Simulation summary

## IrRhZnSn in F-43m, (110) surface, 8.8 Å film
DFT (LDA) results
vacuum work function: 5.15 eV

## VGa3 in I4/mmm, (100) surface, 5.5 Å film
DFT-r2SCAN results
remark: doubtful: the cell may not be fully relaxed
vacuum work function: 4.60 eV